According to MVS, Mo substituting for La in fergusonite LaNbO4 (space group C2/c) (1 in 4) has a net spin magnetisation per cell of 3.001 μB and a max. atomic spin moment m_s of 2.508 μB.
At the rVV10 level, substitutional scandium on the tungsten site in orthorhombic WMoS2Se2 (space group Pmn2_1) (on 1 of 4 sublattice sites) (remark: doubtful: the cell isn't fully relaxed) shows a net spin magnetisation per cell of 0.079 μB and a max. atomic spin moment m_s of 0.166 μB.
According to r²SCAN, neutral antisite molybdenum on the yttrium sublattice (site 1 of 2) in monoclinic Y2SiMoO8 (space group C2) (supercell of 24 atoms) has a net spin magnetisation per cell of 3 μB and a max. atomic spin moment m_s of 2.292 μB.
According to TM, substitutional copper on the gallium site in chalcopyrite silver gallium diselenide (on 1 of 8 sublattice sites) (remark: doubtful: the moment doesn't fit the electron count, so bands are partly filled on this k-mesh) has a net spin magnetisation per cell of 0.997 μB and a max. atomic spin moment m_s of 0.158 μB.
According to WC, substitutional phosphorus on the oxygen site (4-fold site) in monoclinic Ba3MoO6 (space group C2/m) (on 1 of 18 sublattice sites) has a net spin magnetisation per cell of 1 μB and a max. atomic spin moment m_s of 0.582 μB.
According to HSE, a neutral sodium monovacancy in hexagonal Na3Ca3AlSb4 (space group P6_3mc) (supercell of 44 atoms) (remark: doubtful) has a net spin magnetisation per cell of 0.500 μB and a max. atomic spin moment m_s of 0.032 μB.
At the DFT-LDA level, Ti substituting for Ag in AgGaTe2 (space group I-42d) (1 in 8) (remark: doubtful: the moment doesn't fit the electron count, so bands are partly filled on this k-mesh) shows a net spin magnetisation per cell of 2.692 μB and a max. atomic spin moment m_s of 1.993 μB.
According to mTASK, substitutional arsenic on the selenium site (next to 3 Bi) in trigonal Ca2Bi2Se5 (space group P-3m1) (5% As doping) (remark: doubtful: the moment doesn't fit the electron count, so bands are partly filled on this k-mesh) has a net spin magnetisation per cell of 0.556 μB and a max. atomic spin moment m_s of 0.134 μB.
According to r²SCAN, substitutional aluminum on the nickel site in hexagonal nickel dichloride (space group P6_3mc) (on 1 of 18 sublattice sites) has a net spin magnetisation per cell of 33 μB and a max. atomic spin moment m_s of 1.591 μB.
At the r²SCAN level, Fe substituting for Cu in Cu2HgSiSe4 (space group Pmn21) (1 in 8) shows a net spin magnetisation per cell of 3.074 μB and a max. atomic spin moment m_s of 2.886 μB.
At the r2SCAN+rVV10 level, substitutional germanium on the gallium site in rhombohedral SrGa2B2O7 (space group R32) (12.5% Ge doping) shows a net spin magnetisation per cell of 1 μB and a max. atomic spin moment m_s of 0.158 μB.
According to GGA-PBEsol, neutral antisite tellurium on the tantalum sublattice in rhombohedral K3TaSeTe3 (space group R3m) (supercell of 32 atoms) (remark: doubtful: the moment doesn't fit the electron count, so bands are partly filled on this k-mesh) has a net spin magnetisation per cell of 0.728 μB and a max. atomic spin moment m_s of 0.115 μB.
According to revTPSS, a neutral germanium monovacancy (site 2 of 3) in rhombohedral Sn3Si4Ge7 (space group R3) (supercell of 28 atoms) (remark: doubtful: a label or description may not fit the structure that was computed) has a net spin magnetisation per cell of 0.500 μB and a max. atomic spin moment m_s of 0.114 μB.
At the r²SCAN level, substitutional ruthenium on the aluminum site in rhombohedral perovskite lanthanum aluminum oxide (on 1 of 8 sublattice sites) shows a net spin magnetisation per cell of 1 μB.
At the GGA-PBEsol level, W substituting for Mg in ilmenite-type MgGeO3 (space group R-3) (1 in 8) (remark: doubtful: the moment doesn't fit the electron count, so bands are partly filled on this k-mesh) shows a net spin magnetisation per cell of 2.518 μB and a max. atomic spin moment m_s of 1.868 μB.
According to GGA-PBEsol, a neutral chlorine monovacancy in rhombohedral RbLi2InCl6 (space group R-3) (supercell of 30 atoms) has a net spin magnetisation per cell of 1 μB and a max. atomic spin moment m_s of 0.277 μB.